Calculated properties

[r2SCAN meta-GGA] hexagonal BaN7Si4Y (#186): square of the largest thickness-shear coupling factor k = 0.2 %, maximum effective transverse piezoelectric coefficient e31,f = 0.26 C/m², largest energy harvesting figure of merit e31,f²/ε = 0.62 GPa
[r2SCAN meta-GGA] SrMg3TiN4 (Cm): square of the largest thickness-shear coupling factor k = 1.1 %, maximum effective transverse piezoelectric coefficient e31,f = 0.41 C/m², largest energy harvesting figure of merit e31,f²/ε = 1.3 GPa
[r2SCAN meta-GGA] tetragonal O6PtTeZn (#102): square of the largest thickness-shear coupling factor k = 0.4 %, maximum effective transverse piezoelectric coefficient e31,f = 0.29 C/m², largest energy harvesting figure of merit e31,f²/ε = 0.79 GPa
[r2SCAN+rVV10 and HSE06] orthorhombic F2NiO4 (#29): square of the largest thickness-shear coupling factor k = 0.2 %, maximum effective transverse piezoelectric coefficient e31,f = 0.05 C/m², largest energy harvesting figure of merit e31,f²/ε = 0.09 GPa
[r2SCAN meta-GGA] tetragonal Mg2N4WZn (#121): square of the largest thickness-shear coupling factor k = 1.9 %, maximum effective transverse piezoelectric coefficient e31,f = 0.40 C/m², largest energy harvesting figure of merit e31,f²/ε = 1.6 GPa
[r2SCAN+U and HSE06] tetragonal AlCrNiO4 (#91): square of the largest thickness-shear coupling factor k = 0.0 %, maximum effective transverse piezoelectric coefficient e31,f = 0.02 C/m², largest energy harvesting figure of merit e31,f²/ε = 0 GPa
[r2SCAN meta-GGA] rhombohedral Fe3Ge2V2 (#160): square of the largest thickness-shear coupling factor k = 4.5 %, maximum effective transverse piezoelectric coefficient e31,f = 2.80 C/m², largest energy harvesting figure of merit e31,f²/ε = 11.1 GPa
[r2SCAN+rVV10 and r2SCAN] tetragonal As2CuGa3Te2 (#115): square of the largest thickness-shear coupling factor k = 0.5 %, maximum effective transverse piezoelectric coefficient e31,f = 0.17 C/m², largest energy harvesting figure of merit e31,f²/ε = 0.2 GPa
[r2SCAN+rVV10 and r2SCAN] Sr4BiPO (I4mm): square of the largest thickness-shear coupling factor k = 1.3 %, maximum effective transverse piezoelectric coefficient e31,f = 0.25 C/m², largest energy harvesting figure of merit e31,f²/ε = 0.41 GPa
[r2SCAN meta-GGA] Sc2WO6 (P321): square of the largest thickness-shear coupling factor k = 1.8 %, maximum effective transverse piezoelectric coefficient e31,f = 1.16 C/m², largest energy harvesting figure of merit e31,f²/ε = 4.9 GPa
[r2SCAN meta-GGA] tetragonal AsAuO4 (#82): square of the largest thickness-shear coupling factor k = 2.5 %, maximum effective transverse piezoelectric coefficient e31,f = 0.35 C/m², largest energy harvesting figure of merit e31,f²/ε = 2.2 GPa
[PBEsol+U] tetragonal CoNiO6Te (#102): square of the largest thickness-shear coupling factor k = 0.1 %, maximum effective transverse piezoelectric coefficient e31,f = 0.17 C/m², largest energy harvesting figure of merit e31,f²/ε = 0.16 GPa